[r2SCAN] Ti3VC4 (Pm-3m): elastic shear modulus = 205 GPa, E = 494 GPa
[r2SCAN] alpha-vanadium hemicarbide: elastic shear modulus = 125 GPa, E = 324 GPa
[r2SCAN] LiSrSb (Pnma): elastic shear modulus = 28 GPa, E = 66 GPa
[r2SCAN+rVV10] Rb2S3Si (C2/m): elastic shear modulus = 9 GPa, E = 24 GPa